We ran DFT-r2SCAN on an In atom (with a share of the trapped electrons; neighbours O at 2.10, 2.20, 2.23 and 2.45 Å; nearest metal In at 2.93 Å; 1.74 Å from the defect) at an O vacancy holding one H (charge -1; as H on metal; the missing O was bonded to 3 In; nearest metals In at 1.7 Å, In at 1.9 Å, In at 2.4 Å, Ga at 3.4 Å and In at 3.4 Å) in amorphous indium gallium oxide with an atomic In:Ga ratio of 1:1 (remark: not checked against measurements; a learned potential made the glass; metals trap two of the electrons, and in HSE06 such forms are almost never as stable as charge +1; without the cell's charged background, about 0.2 eV higher per unit of positive charge; with the core hole its sign may differ) and found that its initial-state indium 1s core-electron binding energy minus its mean value in the film without defects is 0.37 eV and its initial-state In 1s core-level binding energy shift relative to the same atom in the defect-free structure is 0.46 eV.
We ran r2SCAN+rVV10 on WF6 on amorphous Al2O3 with 7.2 OH/nm² (not dissociated, surface concentration 0.90E14 cm-2) (remark: one small patch, and a learned potential made the glass; the surface is metastable, as it has a lower form; a bond of the surface opens) and found that its surface preparation energy (distortion to the adsorption geometry) is 0.30 eV, its ΔE_def of the adsorbate is 1.37 eV, its adsorbate-surface interaction energy E_int at the adsorbed geometry is -3.10 eV and its change in nonlocal dispersion energy on adsorption is -0.41 eV.
We ran RPBE on SiO2 (silica) (P3121) (α-quartz structure, (11-20)[0001] shear, all other stress components relaxed) (remark: the indices depend on the axes' setting, which may be turned 180° about c from the usual one) and found that its Cauchy shear stress at 1.4% shear strain is 0.65 GPa, its Cauchy shear stress at 3.5% shear strain is 1.58 GPa, its Cauchy shear stress at 4.4% shear strain is 1.93 GPa, its Cauchy shear stress at 5.2% shear strain is 2.23 GPa, its Cauchy shear stress at 7% shear strain is 3.01 GPa and its Cauchy shear stress at 7.9% shear strain is 3.48 GPa.
When InGaZnO4 (amorphous, initially bare) after HF adsorption to a surface coverage of 1.7 per square nanometer (periodic surface cell, 1.16 nm² in area) is calculated with r2SCAN+rVV10 (remark: a rebuilt layer, which a real surface needn't reach; one patch of a glass that a learned potential made), the ⟨q_Bader⟩ before modification, surface Ga sites taking up 1 added F is 1.91 e, the avg. Bader partial charge, surface Ga carrying 1 added F, after modification is 1.99 e, the mean d(Ga–O) of intact back bonds, pre-modification, surface Ga receiving 1 added F is 1.873 Å and the final mean length of surviving Ga–O back bonds at surface Ga coordinated by 1 added F is 1.876 Å.
When a perovskite superlattice with SrTiO3 and CaTiO3 layered parallel to the (110) plane (1/1 periodicity in cation planes, stress-free P42mc structure, pseudocubic frame with a ≤ b) is calculated with r2SCAN+rVV10 (remark: this method missed its lab check; the cell is polar, so this may be a frozen ferroelectric's response; omits the quantum motion that keeps real SrTiO3 non-polar), the soft-mode frequency ω_s in the a direction is 101 cm-1, the b-axis soft-mode frequency is 101 cm-1, the ω_soft (E ∥ c) is 95 cm-1, the relative weight of the soft mode in the phonon part of the permittivity (E ∥ a) is 0.42, the soft-mode fraction of the ionic dielectric tensor component ε_ion,bb is 0.42 and the proportion of the ionic dielectric response along c arising from the soft phonon is 0.35.
When the reaction Ru(tmm)(CO)3 → Ru(tmm)(CO)2* + CO (Ru(tmm)(CO)3 = tricarbonyl(trimethylenemethane)ruthenium) at a full inhibitor layer of ethanol (bound by EtOH + OH* → C2H5O* + H2O; 5.6 per nm²), less one molecule per cell, on native copper oxide modeled as Cu2O(100) with 5.6 bridging OH nm⁻² (1.43 nm² slab cell, gas phase at 10 Pa) is calculated with transition-state theory on rev-vdW-DF2//r2SCAN+rVV10 (remark: not checked against measurements; with estimated vibrations), the log10 of the net turnover frequency in s⁻¹ at 150 °C, neglecting competing reactions is -26.8, the log10 of the net turnover frequency in s⁻¹ at 250 °C, neglecting competing reactions is -21.9 and the log10 of the net turnover frequency in s⁻¹ at 350 °C, neglecting competing reactions is -18.6.
When CN adsorbed on Mo(321) (slab area 1.11 × 10⁻¹⁴ cm² per cell) is calculated with RPBE//rev-vdW-DF2, the adsorbate formation energy, averaged over all adsorbates at 9.9/nm², with respect to CH4(g), NH3(g) and H2(g) is 1.81 eV and the adsorbate formation energy, averaged over all adsorbates at 10.8/nm², with respect to CH4(g), NH3(g) and H2(g) is 1.95 eV.
When the ligand transfer O* + SOCl2 → O-SOCl* + Cl*, which hands Cl to a top In atom (originally bonded to 5 O) on (111)-oriented bixbyite In2O3 with a clean surface (periodic surface cell, 1.78 nm² in area) is calculated with RPBE//r2SCAN+rVV10 (remark: not checked against measurements), the adsorption energy before reaction (negative if bound) is -0.07 eV.
We ran r2SCAN+rVV10 on tricarbonyl(trimethylenemethane)ruthenium adsorbed on a full inhibitor layer of trimethoxy(propyl)silane (bound by Si(nPr)(OMe)3 → SiC6H15O3* + ½ H2; 1.8 per nm²), less one molecule per cell, on clean Pt(111) (1.67 nm² of surface per supercell) (remark: not checked against measurements) and found that its adsorption energy of the intact molecule, negative when bound is -3.73 eV.
We ran r2SCAN + harmonic transition-state theory on Cl_i diffusion in IrAl (Pm-3m) (remark: not checked against measurements; the real crystal is probably full of vacancies, unlike this ideal one; the small cell strains the interstitial, raising its energy; the small cell strains the saddle, raising its energy; most of the impurity would be trapped at vacancies, so a measured diffusivity would be lower) and found that its common logarithm of the diffusion constant in m² s⁻¹ at 100 °C is -15.3, its common logarithm of the diffusion constant in m² s⁻¹ at 400 °C is -11.5, its common logarithm of the diffusion constant in m² s⁻¹ at 800 °C is -9.8, its effective activation energy of diffusivity, −k_B d(ln D)/d(1/T), at 400 °C is 0.62 eV and its log10 D_0 (D_0 in m²/s, T = 400 °C) is -6.8.
When the gas-phase dissociative electron attachment e⁻ + GeCl3(NEt2) → GeCl3 + NEt2⁻ is calculated with r2SCAN-D4//ωB97X-D3(BJ) (remark: not checked against measurements), the thermochemical threshold at 0 K is 2.11 eV.
When an O atom (neighbours Ga at 1.85 Å (which has 4 O), Zn at 1.90 Å (4 O), In at 2.22 Å (4 O), In at 2.32 Å (6 O); 3.49 Å from the defect) at an O vacancy holding one H (charge +1; as H on metal; the missing O was bonded to 1 In and 2 Ga; nearest metals In at 1.9 Å, Ga at 2.4 Å, Ga at 2.7 Å, Zn at 3.2 Å and Zn at 3.3 Å) in amorphous In-Ga-Zn oxide (In:Ga:Zn = 2:1:1) is calculated with LAK on r2SCAN geometries (remark: such values missed their lab check; a learned potential made the glass; the sign means little, as η is near 1), the oxygen-17 quadrupolar coupling C_Q is 0.56 MHz and the EFG asymmetry parameter η is 0.93.
We ran HSE06 + one-dimensional multiphonon theory on V_Zn in wurtzite zinc oxide (total magnetic moment 3 μB for q = +1 and 2 μB for q = 0) (remark: depends on where the coupling is taken; such values missed their lab check badly, and real capture can be far faster) and found that its direct MPE hole capture cross section at room temperature (initial charge 0) is 3.7e-15 cm², its direct MPE hole capture cross section at 150 K (initial charge 0) is 4.9e-15 cm², its direct MPE hole capture cross section at 450 K (initial charge 0) is 3.2e-15 cm², its hole capture coefficient C_p at room temperature by direct multiphonon capture, initial charge state 0 is 3.3e-08 cm³/s and its apparent activation energy E_σ for hole capture at charge 0, from the cross-section near 300 K is -0.01 eV.
When a Ga atom (neighbours O at 1.80, 1.84 and 1.86 Å; H at 1.60 Å; nearest metal In at 2.83 Å; 1.6 Å from the defect) at an O vacancy holding one H (charge +1; as H on metal; the missing O was bonded to 2 Ga and 1 Zn; nearest metals Ga at 1.7 Å, Ga at 1.9 Å, Zn at 2.0 Å, In at 3.2 Å and Zn at 3.4 Å) in non-crystalline In–Ga–Zn oxide with [In]:[Ga]:[Zn] = 1:1:2 is calculated with HSE06 ΔSCF on r2SCAN geometries (remark: not checked against measurements; a learned potential made the glass; without the cell's charged background, about 0.2 eV higher per unit of positive charge), the ΔE_B(Ga 2p) with respect to the pristine-film Ga average is 0.18 eV.
We ran RPBE on rescaled r2SCAN geometries on Cl bound to the Si vacancy in TiSi2 (titanium disilicide) (Fddd) (Cl adjacent to 5 Ti and 9 Si, including the cost of creating the Si vacancy, relative to gas-phase Cl2 and pure silicon) (remark: not checked against measurements) and found that its dissolution energy neglecting zero-point vibrations is 1.53 eV and its zero-point-corrected dissolution energy (zero-point term from r²SCAN) is 1.55 eV.
When the gas-phase reaction Lu(OiPr)3 → Lu(OH)(OiPr)2 + propene is calculated with r2SCAN-D4//PBE0-D3(BJ) (remark: not checked against measurements), the one-step activation enthalpy at 298 K is 258.0 kJ mol⁻¹.
We ran RPBE ΔSCF on r2SCAN+rVV10 geometries on a C atom (in C8H21N2Si; bonded to 2 H, N and C; one of 4 alike) of reacted SiH2(NEt2)2 (split into C8H21N2Si (on Co and Si) and H (on Co)) on adsorbate-free (111) surface of CoSi2 with Si/Co/Si as its top three atomic layers (surface concentration Γ = 0.91 nm⁻²) (remark: its lab check passed, but had no case like this; other products may be lower) and found that its BE(C 1s) relative to the Fermi edge with single-line experimental calibration is 285.95 eV.
We ran B2GP-PLYP-D3(BJ)//ωB97X-D3(BJ) on the gas-phase dissociative electron attachment e⁻ + S(OH)(OiPr) → S(OH)⁻ + OiPr (remark: not checked against measurements) and found that its thermochemical threshold at 0 K is 1.26 eV.
We ran transition-state theory on RPBE with PBEsol's prefactor on a single ruthenium adatom at the In-substituted A step (square microfacet) of Ru(0001), In in every third edge site (remark: the same calculation in r2SCAN+rVV10 missed its lab check on barriers; the adatom is metastable, as it's lower once it enters or rearranges the surface; the added element's arrangement is assumed) and found that its jump rate per path parallel to the step at its foot, 25 °C is 1.8e-11 s⁻¹, its jump rate per path parallel to the step at its foot, 100 °C is 1e-06 s⁻¹, its jump rate per path parallel to the step at its foot, 250 °C is 0.26 s⁻¹ and its jump rate per path parallel to the step at its foot, 400 °C is 260 s⁻¹.
We ran rev-vdW-DF2//PBE0-D3(BJ) on the gas-phase reaction Al(acac)Cl2 → Al(CH3)Cl2 + CH3C(O)CHCO (acac: acetylacetonate) (remark: the same calculation in ωB97M-V missed its lab check on main-group barriers; the saddle lies below the separated products; a bond opens before this saddle, over an unknown barrier) and found that its ΔH‡(298 K), single step is 258.0 kJ mol⁻¹.
When the reaction CH3* + H* → CH4(g) (recombinative desorption) at two bonded surface atoms (Ga-CH3 and P-H) on otherwise clean In0.5Ga0.5P(110) (1.36 nm² cell) is calculated with ωB97M-V//r2SCAN+rVV10 (remark: r2SCAN+rVV10 missed its lab check on barriers; a higher saddle may lie on the way; one random arrangement of the alloy), the activation energy barrier (E_a) is 2.02 eV and the ΔE‡_rev (adsorbed products) is 2.11 eV.
We ran DFT-r2SCAN on an intrinsic-type stacking fault lying on (111) in substitutionally disordered ZB-Ga0.5In0.5Sb (neglecting segregation) (remark: this method missed its lab check) and found that its fault energy is 39.0 mJ/m².
When the reaction [C5H9O2]* + MoO2Cl2 → Cl* + [C5H9O2]MoO2Cl* at a full inhibitor layer of pivalic acid (bound by tBuCOOH → C5H9O2* + ½ H2; 3.9 per nm²), less one molecule per cell, on bare TiN(100) (1.78 nm² cell) is calculated with r2SCAN+rVV10 (remark: an unconfirmed saddle; other bonds change too), the r‡(Mo–O) for the reacting atoms is 1.97 Å, the r‡(Cl–Ti) for the reacting atoms is 2.40 Å and the r‡(Mo–Cl) for the reacting atoms is 3.45 Å.
We ran DFT-HSE06 on H on N's site in wurtzite GaN (P63mc) (with the pure elements as reservoirs) (remark: not checked against measurements) and found that its formation energy (E_F = E_g/2) is 2.86 eV, its most stable charge state with the Fermi level at midgap is 2 e, its ΔE_f(q = +2) with the Fermi energy at the VBM is -0.35 eV and its ΔE_f(q = 0) with the Fermi energy at the VBM is 4.22 eV.